Simulation summary

At the rev-vdW-DF2 level, the reaction Al(N(CH3)2)2(acac)* → Al(N(CH3)2)(acac)* + N(CH3)2* on Al/Cu-terminated θ-CuAl2(101) (acac: acetylacetonate) (remark: this method puts whole depositions too far uphill) shows a ΔE_rxn (species adsorbed separately) of -0.37 eV.
According to r²SCAN on r²SCAN+rVV10 geometries, the reaction Ta-O + HCl → Ta-Cl + H-O of one molecule with one Ta-O bond in amorphous Ta2O5 (at one 1.9 Å bond picked as typical, with the attacked Ta bonded to 6 O, and the leaving O to 2 Ta at an angle of 141° to the bond) (remark: the same calculation in r2SCAN+rVV10 missed its lab check on reaction energies; a learned potential made the glass; other bonds change too; the search is unsure in glasses with a metal; the molecule splits at another bond first; the attacked bond doesn't fully break) has a ΔE_rxn (vs. free molecule + empty glass, negative = favourable) of 1.38 eV.
At the optB88-vdW//rev-vdW-DF2 level, the reaction cyclo[CH2CHCHCHCHCH]* → C6H6* + H* on Si/Ti-terminated C54-TiSi2(131) (axes a < b < c) (remark: not checked against measurements) shows a ΔE_rxn (species adsorbed separately) of -0.44 eV.
According to r²SCAN+rVV10//rev-vdW-DF2, SiClCH3* → CH3* + SiCl* on Si/Ti-terminated Ti5Si3(0001) (remark: not checked against measurements; run without spin, with rev-vdW-DF2's change with spin added; the program warned about an electronic state) has a ΔE_rxn (species adsorbed separately) of -0.16 eV.
According to r²SCAN+rVV10//rev-vdW-DF2, the reaction HfCp2(NH)* → HfCp2N* + H* on Hf/N-terminated HfN(100) (remark: this method puts whole depositions too far uphill; an adsorbate's ring lies on the surface, and has nearly left its metal) has a ΔE_rxn (species adsorbed separately) of 0.00 eV.
At the rev-vdW-DF2 level, the reaction SiI3N(CH3)2* → N(CH3)2* + SiI3* on Si-terminated HfSi(210) (axes b < c < a) (remark: not checked against measurements; an adsorbate has partly split) shows a ΔE_rxn (species adsorbed separately) of -0.53 eV.
At the r²SCAN+rVV10 level, the reaction Si-C + H2 → Si-H + H-C of one molecule with one Si-C bond in hydrogenated amorphous silicon carbon nitride (SiCN:H) with 21 at.% H (model composition Si46N32C26H28) (one bond chosen as representative, 1.9 Å long, coordination 3 N + 1 C at the attacked Si and 1 H + 3 Si at the leaving C, angles to the bond at that C 87°, 123°, 136°) (remark: this method missed its lab check on reaction energies; the glass is a bond-switching model; this glass's gap and easiest reactions may be those of defects) shows a ΔE_rxn (vs. free molecule + empty glass, negative = favourable) of 2.09 eV.
At the r²SCAN+rVV10//rev-vdW-DF2 level, SiH3Cl* → SiH2Cl* + H* on Mo-precovered, Si-terminated tetragonal MoSi2(112) (19.4 Mo/nm²) (simulation cell of 1.24 nm² in the surface plane) (remark: not checked against measurements; an adsorbed state may be short-lived; it may split as it lands) shows a ΔE_rxn (species adsorbed separately) of -2.55 eV.
At the PBE0-D3(BJ) on r²SCAN+rVV10 geometries level, the reaction W-O + H2S → W-SH + H-O of one molecule with one W-O bond in WO3 (amorphous) (mean of representative bonds, n = 3) (remark: the same calculation in r2SCAN+rVV10 missed its lab check on reaction energies; a learned potential made the glass; its cells are open ones, with large voids; the search is unsure in glasses with a metal; at some sites the attacked bond doesn't fully break) shows a ΔE_rxn (vs. free molecule + empty glass, negative = favourable) of -0.02 eV.
At the r²SCAN+rVV10//rev-vdW-DF2 level, loss of the cyclo-CCHCHCHCH ligand from Rh(cyclo-CCHCHCHCH)(C2H4)2* to the Rh(100) surface, leaving Rh(C2H4)2* (remark: this method puts whole depositions too far uphill; an adsorbate's ring lies on the surface, and has nearly left its metal) shows a ΔE_rxn (species adsorbed separately) of 0.14 eV.
According to RPBE//rev-vdW-DF2, the dissociation of adsorbed SiHF into adsorbed SiH and F on the Co/Si-terminated CoSi2(110) surface (remark: not checked against measurements) has a ΔE_rxn (species adsorbed separately) of -0.26 eV.
At the RPBE//rev-vdW-DF2 level, the reaction SiF2(CH3)2* → SiF2CH3* + CH3* on Pt(111) (remark: not checked against measurements) shows a ΔE_rxn (species adsorbed separately) of -0.55 eV.
At the RPBE//rev-vdW-DF2 level, Al(N(CH3)2)2(EtCp)(a) → Al(N(CH3)2)(EtCp)(a) + N(CH3)2(a) on aluminum-terminated NiAl(100) (remark: this method puts whole depositions too far uphill; an adsorbate's ring lies on the surface, and has nearly left its metal) shows a ΔE_rxn (species adsorbed separately) of -0.32 eV.
At the optB88-vdW//rev-vdW-DF2 level, the surface reaction Al(C2H5)3I* → Al(C2H5)3* + I* over η2-CuAl(001) (Al/Cu termination, b < c < a setting) (remark: this method puts whole depositions too far uphill) shows a ΔE_rxn (species adsorbed separately) of -0.29 eV.
At the RPBE//rev-vdW-DF2 level, the reaction CH2CHCH2* → CH2CHCH* + H* on Si-terminated MnP-type RhSi(011) (axes b < a < c) precovered with 10.1 Si per nm² (simulation cell of 1.58 nm² in the surface plane) (remark: not checked against measurements; the surface itself rearranges; an adsorbed state may be short-lived; the search may have missed a lower arrangement of the layer) shows a ΔE_rxn (species adsorbed separately) of -0.14 eV.
According to rev-vdW-DF2//r²SCAN+rVV10, the reaction GeH3* → GeH2* + H* (decomposition of an adsorbed fragment; the group's H moves to a surface Ge atom that is two bonds from its site, and its Ge atom bonds to a surface Ge atom that is two bonds from its site) at the two atoms of one dimer (Ge-GeH3 and Ge-H) on otherwise clean Ge(001)-2×1, strained by +1.5% in its plane (2.64 nm² cell) (remark: not checked against measurements; a state with two lone dangling bonds may have a lower, spin-polarized form) has a reaction energy (negative = exothermic) of 0.26 eV.
According to RPBE//rev-vdW-DF2, CH2(ads) → CH(ads) + H(ads) on Al-terminated D023-ZrAl3(110) (remark: not checked against measurements) has a ΔE_rxn (species adsorbed separately) of 0.58 eV.
According to rev-vdW-DF2, the decomposition of surface-bound Ni(PF3)4 to surface-bound Ni(PF3)3 and PF3 on aluminum-terminated Ni2Al3(10-11) (remark: this method puts whole depositions too far uphill; an adsorbate has partly split) has a ΔE_rxn (species adsorbed separately) of -2.36 eV.
According to RPBE//rev-vdW-DF2, the reaction SiHCl3* → SiCl3* + H* on Si-terminated ZrSi2(021) (axes c < a < b) (remark: not checked against measurements) has a ΔE_rxn (species adsorbed separately) of -0.96 eV.
At the r²SCAN+rVV10 level, the etch step *SnF2 + HCl(g) → *SnF2-Cl + H (on 1 O) (HCl splitting its H-Cl bond) on fluorinated rutile SnO2(110), with 4.7 terminal F and 4.7 bridging F per nm² (at a site with one Sn that starts bonded to O at 2.02, O at 2.02, O at 2.03, O at 2.03, F at 2.08 and F at 2.08 Å, 1.29 nm² cell) (remark: not checked against measurements; sensitive to the slab's thickness) shows a product energy relative to the separated reactants of 0.94 eV.
At the RPBE//rev-vdW-DF2 level, the surface reaction SiH2I2_ad → SiHI2_ad + H_ad on Si-terminated NiSi2(111) in the presence of 8.7 coadsorbed Cl per nm² (simulation cell of 1.15 nm² in the surface plane) (remark: not checked against measurements; the surface itself rearranges; an adsorbed state may be short-lived) shows a ΔE_rxn (species adsorbed separately) of 1.95 eV.
According to r²SCAN+rVV10, the reaction O-InMe(dmp)* + O3 → O-In(dmp)(OOOMe)* (oxidant's insertion; following O-H* + InMe2(dmp) → O-InMe(dmp)* + CH4; the grafted In is bonded to one O of the surface; dmp = 3-dimethylaminopropyl) on alpha-cristobalite SiO2 (101) surface, single silanol coverage 4.9 /nm² (1.63 nm² slab cell) (remark: not checked against measurements) has a reaction energy from separated reactants to product of -3.06 eV.
According to rev-vdW-DF2//r²SCAN+rVV10, the reaction SiCl3* → SiCl2* + Cl* (further dissociation; following Si2Cl6 → SiCl3* + SiCl3*; the grafted Si is bonded to one O of the surface; SiCl3 = trichlorosilyl) on α-Al2O3(0001) with no adsorbates (1.37 nm² slab cell) (remark: not checked against measurements; the initial surface has a lower form) has a reaction energy (negative = exothermic) of -1.68 eV.
At the rev-vdW-DF2//r²SCAN+rVV10 level, the reaction Al(CH3)2* + H* → AlCH3* + CH4(g) (elimination from an adsorbed fragment; the group's CH3 leaves with the other site's H) at two bonded surface atoms (Ga-H and N-Al(CH3)2) on otherwise adsorbate-free GaN(10-10) surface (1.32 nm² slab cell) (remark: not checked against measurements; the initial surface has a lower form; the surface rearranged as it relaxed) shows an E_rxn to fully separated products of 0.74 eV and a ΔEr to the adsorbed product state, prior to desorption of 0.53 eV.
According to HSE06-D3(BJ)//r²SCAN+rVV10, the reaction Br* + H* → HBr(g) (recombinative desorption) at facing atoms of two dimer rows (Si-Br and Si-H) on otherwise hydrogen-covered, 2×1-reconstructed (001) surface of silicon (periodic cell with a 2.36 nm² cross section) (remark: not checked against measurements) has an energy of the separated products relative to the initial state of 3.30 eV.
According to HSE06-D3(BJ)//r²SCAN+rVV10, the reaction O-H* + O-SiH(NMe2)2* → (O)2SiH(NMe2)* + HNMe2 (later ligand exchange; following O-H* + SiH(NMe2)3 → O-SiH(NMe2)2* + HNMe2; the grafted Si is bonded to one O of the surface) on hydroxylated monoclinic HfO2(-111), with 2.3 terminal OH and 2.3 bridging OH per nm² (1.31 nm² cell) (remark: not checked against measurements; other bonds change too) has an energy of the separated products relative to the initial state of 0.64 eV.
According to r²SCAN on r²SCAN+rVV10 geometries, the reaction Si-O + HCl → Si-Cl + H-O of one molecule with one Si-O bond in La2Si2O7 (amorphous) (for cleavage of one typical Si–O bond of length 1.69 Å, Si center bound to 4 O, departing O bound to 2 Si and 1 La, angles at O of 90° and 135° to the bond) (remark: the same calculation in r2SCAN+rVV10 missed its lab check on reaction energies; a learned potential made the glass; other bonds change too; the search is unsure in glasses with a metal; includes a lasting rearrangement of the glass) has a ΔE_rxn (vs. free molecule + empty glass, negative = favourable) of 3.03 eV.
At the rev-vdW-DF2 level, the reaction SiH3CH3* → CH3* + SiH3* on Si-terminated PtSi(011) (axes b < a < c) precovered with 4.4 PF3 per nm² (simulation cell of 1.58 nm² in the surface plane) (remark: not checked against measurements; the layer rearranges into a lower form than its reference; an adsorbed state may be short-lived; the search may have missed a lower arrangement of the layer) shows a ΔE_rxn (species adsorbed separately) of -1.11 eV.
According to ωB97M-V//r²SCAN+rVV10, the reaction SiH3CH3(g) → SiH2CH3* + H* (dissociative adsorption) at two neighbouring top atoms (bare Si and bare Si) on 4H-SiC(0001) that is otherwise covered with H (0.98 nm² slab cell) (remark: not checked against measurements; its electronic state is in doubt) has a reaction energy from separated reactants to product of -3.42 eV.
At the r²SCAN+rVV10//rev-vdW-DF2 level, the reaction H2O* → OH* + H* on Si-terminated IrSi(011) (axes b < a < c) precovered with 5.1 OH per nm² (simulation cell of 1.57 nm² in the surface plane) (remark: not checked against measurements; the layer rearranges into a higher form than its reference, and a lower one may exist) shows a ΔE_rxn (species adsorbed separately) of -0.11 eV.
At the rev-vdW-DF2//r²SCAN+rVV10 level, the reaction F* + BF2* → BF3 (ligand's removal by a reducing agent's fragment; following BF3 → BF2* + F*; the grafted B is bonded to two Co of the surface) on bare Co(0001) (0.84 nm² cell) (remark: not checked against measurements) shows an E_rxn to fully separated products of -0.49 eV, a ΔEr to the adsorbed product state, prior to desorption of -0.46 eV and a desorption energy of the gaseous product of -0.03 eV.
At the RPBE//rev-vdW-DF2 level, the reaction CO* → C* + O* on Ir(111) precovered with 3.9 CO per nm² (1.03 nm² cell) (remark: not checked against measurements) shows a ΔE_rxn (species adsorbed separately) of 1.59 eV.